Computed values

Crystal & Space group & Functional & Formation energy referenced to the R-3m phases of InBiS$_{2}$ and InSbS$_{2}$ [meV per atom] \\
\hline
In$_{2}$BiSbS$_{4}$ & P2/m, #10 & MACE-MPA-0 (machine-learned potential) & 5.341 \\